First-principles data

r2SCAN run on CaSe8Y6 [Fm-3m], neutral Y-site vacancy, supercell of 60 atoms finished: mean outward relaxation of the nearest neighbours around the defect = 0.009 Å, max. displacement of host atoms = 0.083 Å
LDA run on Pb2CdSSe2 [I4mm], (110) surface, 11.9 Å film finished: IP = 4.74 eV
r2SCAN+SOC run on IrPtRh2 [R-3m] (remark: doubtful: it includes the strain energy of another functional's geometry) finished: formation energy = -0.03 eV/atom
r2SCAN run on NiPt3 [R-3m], (11-20) slab, thickness t = 5.4 Å finished: D(E) averaged from about 0.2 eV below to about 0.2 eV above E_F = 0.990 states/eV per atom, spin polarization near the Fermi level = -23.78 %, maximum atom-resolved spin moment = 1.295 μB
r2SCAN run on Mg3Nb6O11 [P-3m1], substitutional W impurity at the Mg site (6-fold site), sublattice concentration 1/6 finished: a = 6.096 Å, c-axis lattice parameter = 7.364 Å, ⟨d⟩ from the doped site to its 6 NNs = 2.102 Å, per-atom volume change ΔV/V_0 = 0.168 %
PBEsol run on CsBC2F8 [P21/m], O substituting for F (site 2 of 5), 1 in 16 finished: net μ_spin per cell = 1 μB, maximum atom-resolved spin moment = 0.290 μB
r2SCAN run on Ba3P4Zn2 [C2/m], substitutional Ag impurity at the Zn site, sublattice concentration 1/8 finished: substitution energy E_sub = 0.78 eV
r2SCAN run on Ba2N4TiZr [P4mm], substitutional C impurity at the N site (next to 1 Zr), sublattice concentration 1/16 (remark: doubtful) finished: net μ_spin per cell = 1 μB